DFT results

α-cristobalite SiO2(101) surface with 4.9 single silanol groups per nm², band of the Si-O stretch of OH bonded to Si (the lower in wavenumber of 2 such; one mode per cell) at the reacting site after the step O-H* + Mo(NtBu)2(NMe2)2 → O-Mo(NtBu)2(NMe2)* + HNMe2, A_cell = 1.6 nm²
functional: DFT (PBEsol)
remark: not checked against measurements; the product may have lower forms; rough, from few k-points
IIR per cell (in-plane, x + y): 150 km/mol

amorphous indium zinc oxide with an atomic In:Zn ratio of 1:1, In atom (bonded to 6 O; to 5 O without the defect; 2.84 Å from the defect) at interstitial H (charge +1; as a hydroxyl; nearest metals In at 2.6 Å, In at 2.7 Å, In at 2.8 Å, Zn at 3.0 Å and In at 3.1 Å)
functional: HSE06 on r2SCAN geometries
remark: such values missed their lab check, which had only other elements; a learned potential made the glass
indium-115 quadrupolar coupling C_Q: -194 MHz

amorphous In-Ga-Zn oxide (In:Ga:Zn = 4:1:1), O atom (bonded to 4 In; to 3 In without the defect; 2.77 Å from the defect) at an O vacancy holding one H (charge -1; as H on metal; the missing O was bonded to 4 In; nearest metals In at 1.9 Å, In at 1.9 Å, In at 2.2 Å, In at 2.7 Å and In at 3.9 Å)
functional: r2SCAN meta-GGA
remark: such values missed their lab check; a learned potential made the glass; it may ionize in a larger cell; metals trap two of the electrons, and in HSE06 such forms are almost never as stable as charge +1
¹⁷O quadrupole coupling C_Q (eQV_zz/h): 2.95 MHz
asymmetry ηQ of the quadrupole coupling tensor: 0.72

amorphous indium gallium oxide with an atomic In:Ga ratio of 2:1, O atom (bonded to 3 In; 2.56 Å from the defect) at an O vacancy holding one H (charge +1; as H on metal; the missing O was bonded to 4 In; nearest metals In at 2.0 Å, In at 2.2 Å, In at 2.3 Å, In at 2.6 Å and In at 3.6 Å)
functional: r2SCAN meta-GGA
remark: not checked against measurements; a learned potential made the glass; without the cell's charged background, about 0.2 eV higher per unit of positive charge; with the core hole its sign may differ
initial-state contribution to the O 1s binding energy shift from the average over O atoms in the defect-free film: 0.01 eV
O 1s binding energy shift without final-state effects, relative to the same atom in the absence of the defect: 0.26 eV

free-standing rutile (P42/mnm) TiO2(110) slab with 6 cation layers, 2×1 cell, bare faces, 2 samarium in place of titanium and 1 oxygen vacancy per 38 Å² cell, dopants in the first cation layer from the surface
functional: r2SCAN+rVV10
remark: this method missed its lab check; includes a lasting rearrangement of the host
E_seg relative to the middle of the film (negative means favorable): -0.449 eV per Sm

rhombohedral lanthanum aluminum oxide in R-3c, point defect Zr_La
functional: DD-RSH-CAM
remark: this method missed its lab check
highest stable charge q: 1 e
lowest stable charge state q: -1 e

4H-silicon carbide, fluorine interstitial next to vanadium replacing silicon, 4H polytype, charge -1, spin 1/2, on the hexagonal site of Si, about Cs symmetry, nucleus: V with 1 F at 1.89 Å and 4 C at 1.99 to 2.03 Å, part of the defect and with the most spin
functional: PBEsol on HSE06 geometries
remark: not checked against measurements; a mean over unlike nuclei or directions; the sign means little, as η is near 1
eQV_zz/h (⁵¹V): -9.03 MHz

ordered AlSb0.75As0.25 in P-43m, point defect Pb_Al, ordered alloy, elemental reference states for all atomic chemical potentials
functional: HSE06 hybrid DFT
remark: not checked against measurements
ΔHf (EF = E_VBM + Eg/2): 1.46 eV
stable charge state q at midgap EF: 1 e
formation energy (charge +1, Fermi level at VBM): 0.75 eV
formation energy (charge 0, Fermi level at VBM): 1.76 eV
formation energy (charge -1, Fermi level at VBM): 3.05 eV

wz-Al0.67Sc0.33N:Mg,Si with 2.08% Mg and 2.08% Si as percentages of all cation sites, unstressed, disorder represented by a single Al30Sc16SiMgN48 quasirandom cell
functional: DFT (PBEsol)
ε11^S (static, ⊥ c): 9.98
static dielectric constant along c at fixed strain: 13.91

Nb3B4 in Immm
functional: r2SCAN + spin-orbit coupling
remark: not checked against measurements
resistivity–mean free path product for transport along a, constant-λ approximation: 8.79 ×10⁻¹⁶ Ω m²
(ρ₀λ)_b, constant mean free path: 11.0 ×10⁻¹⁶ Ω m²
resistivity–mean free path product for transport along c, constant-λ approximation: 12.6 ×10⁻¹⁶ Ω m²
orientation-averaged ρ₀λ figure of merit in the constant-mean-free-path approximation: 10.6 ×10⁻¹⁶ Ω m²

a Ga dangling bond (backed by two As and one O) near the interface of Al2O3 on Ga-terminated GaAs(001), 0.8 Å into the GaAs from interface 1, the upper cation-terminated (001) face of GaAs against Al2O3, total charge 0, reaction: among the atoms of Ga• + HF, a step that breaks As-Ga, Al-O and F-H and forms Al-F
functional: RPBE
remark: one path at one site in one model; a more direct path may be much lower; the start is hardly a minimum; not checked against measurements
forward activation energy: 0.00 eV

α-AlF3(01-12) at the pentacoordinated surface site, reaction Al(CF3COO)2* + F* + CF3COOH(g) → Al(CF3COO)3* + HF(g) at a top Al atom (originally bonded to 5 F), A = 1.92 nm² per surface cell
functional: rev-vdW-DF2//r2SCAN+rVV10
remark: not checked against measurements; a state may be metastable
reaction energy of the ligand's uptake: 0.95 eV

bare Si0.5Ge0.5(100), with buckled dimers (p(2×2)), C atom (bonded to H, 2 C and Hf; one of 5 alike) of intact adsorbed HfCp(NMe2)3, coverage 0.82 per nm²
functional: r2SCAN+rVV10
remark: one random arrangement of the alloy; partly dissociated, with a bond stretched by over 18%; at best metastable, as a reacted form is lower
d(C–H): 1.08 Å
smallest bond length d(C–C): 1.41 Å
max. C-C bond distance: 1.42 Å
d(C–Hf): 2.52 Å
height above the topmost non-hydrogen atom of the adsorbate-free surface: 3.8 Å

amorphous In-Zn oxide (In:Zn = 1:2), O atom (bonded to 1 In and 3 Zn at 1.93 to 2.23 Å), defect-free, quenched sample 4
functional: r2SCAN with semicore states
remark: such values missed their lab check; a learned potential made the glass
¹⁷O quadrupole coupling C_Q (eQV_zz/h): 2.60 MHz

reaction Hf(cyclo[CCHCHCHCH])(Cp)* → Hf(Cp)* + cyclo[CCHCHCHCH]* on Hf/N-terminated HfN(100)
functional: harmonic transition-state theory on r2SCAN+rVV10//rev-vdW-DF2
remark: the same calculation in rev-vdW-DF2 missed its lab check on barriers; DFT didn't follow the whole path
lg(k_fwd/s⁻¹) at 200 °C: -3.6
lg(k_fwd/s⁻¹) at 300 °C: -0.8
lg(k_fwd/s⁻¹) at 400 °C: 1.2
lg(k_rev/s⁻¹) at 300 °C, site-normalised, unit coverages: 8.2

pristine cobalt (0001) substrate, Al atom (in CH3Al; bonded to C, and to 3 Co of the surface) of reacted AlHMe2 (split into CH3Al (on Co), H (on Co) and CH3 (on Co)), adsorbate coverage of 1.19 per nm²
functional: r2SCAN+rVV10
remark: other products may be lower
d(Al–C): 1.94 Å
min. Al-Co bond length (to surface): 2.40 Å
max. Al-Co bond length (adsorbate-substrate): 2.43 Å
height above the topmost non-hydrogen atom of the adsorbate-free surface: 1.9 Å